First-principles data

SrBr₂·H₂O [Pnma], (100)-oriented surface, outermost layer Br, subsurface BrH, from the bulk band edges / DFT-r2SCAN / electron affinity: 2.11 eV
Sc₂S₃ (discandium trisulfide) [Fddd], (001)-oriented surface, outermost layer ScS₂, subsurface Sc₂S₂, from the bulk band edges / DFT-HSE06 / electron affinity: 3.87 eV
Sr2ZnF6 [Cmce], (011) surface, ending in half a plane of Sr over 3 F, half a plane of Sr, ZnF4 (out of Zn2F6) and 2 Sr, from the bulk band edges / DFT-r2SCAN / electron affinity: -0.16 eV
MgHg3Te4 [Pmn21], (100) surface, ending in Hg2Te2 over MgHgTe2, from the bulk band edges / DFT-HSE06 / electron affinity: 4.63 eV
AgHgPS4 [Pc], (010) surface, ending in S over HgS, from the bulk band edges / DFT-HSE06 / electron affinity: 3.99 eV
GdCuO2 [P63/mmc], (10-12) surface, ending in half a plane of O over half a plane of O and CuO, from the bulk band edges / DFT-HSE06 / electron affinity: 1.72 eV
Cs₂NaCo(CN)₆ (dicesium sodium hexacyanocobaltate) [P2₁/c], (001)-oriented surface, outermost layer N, subsurface a half-occupied layer of Cs and C, from the bulk band edges / DFT-HSE06 / electron affinity: 1.05 eV
MgSe₂O₅ (magnesium diselenite) [Pbcn], (010)-oriented surface, outermost layer Mg, subsurface 3 O, 2 Se, 2 O, 2 O, 2 Se, 3 O, Mg and Mg, from the bulk band edges / DFT-HSE06 / electron affinity: 3.04 eV